First-principles data

According to PBEsol, AgGaSiO4 (I212121) (at 3 GPa) has an electron effective mass of 0.36 mₑ. At the PBEsol level, a two-dimensional crystal of Sn₄S₂SeTe (remark: doubtful) shows an electron effective mass of 0.13 mₑ. According to PBE+D3(BJ), MgHgBr4 (P-4m2) has an electron effective mass of 0.42 mₑ. According to r2SCAN+rVV10, Pb₃Zr₂TiO₉ (lead zirconium titanium oxide) (Amm2) (remark: doubtful) has an electron effective mass of 1.94 mₑ. At the r²SCAN level, GaAlBN₃ (P3m1) shows an electron effective mass of 0.40 mₑ. At the PBEsol level, MgZn₃Te₄ (magnesium zinc telluride) (P3m1) (on the lattice of CdZn3Te4) shows an electron effective mass of 0.09 mₑ. At the vdW-DF level, 24R-SiC (R3m) (+3% biaxial strain in the (0001) plane, other dimensions held) shows an electron effective mass of 0.44 mₑ. Experiment gives unstrained SiC (α, P63mc) an electron mass of 0.6 m_e (averaged effective mass). At the PBEsol level, CdZnTe₂ (cadmium zinc telluride) (P4̄m2) (-2.4% biaxial strain in the (110) plane) shows an electron effective mass of 0.07 mₑ. According to PBEsol+D3(BJ), MgInAlO₄ (magnesium indium aluminum oxide) (R3m) has an electron effective mass of 0.30 mₑ. According to PBEsol, GaInAl₂O₆ (gallium indium aluminum oxide) (P3̄m1) has an electron effective mass of 0.28 mₑ. At the r²SCAN level, β-magnesium chloride (P3̄m1) (+1.5% biaxial strain in the (0001) plane) shows an electron effective mass of 0.38 mₑ. According to PBE+D3, MgZnSi2N4 (P21) (-0.8% uniaxial strain along [100]) has an electron effective mass of 0.36 mₑ. At the PBEsol level, Tl2Y2S3O (Pm) (-1% biaxial strain in the (001) plane) shows an electron effective mass of 0.64 mₑ. At the PBEsol level, GeSi₆C₇ (R3m) (on the lattice of SnSi6C7) shows an electron effective mass of 0.42 mₑ. At the PBE level, SnGe₂Si₃N₈ (Pm) (+3.6% biaxial strain in the (001) plane, other dimensions held) shows an electron effective mass of 0.31 mₑ. At the GFN1-xTB (tight binding) level, W₃MoS₈ (tungsten molybdenum sulfide) (Pmm2) (-0.8% biaxial strain in the (010) plane) (remark: doubtful) shows an electron effective mass of 1.28 mₑ.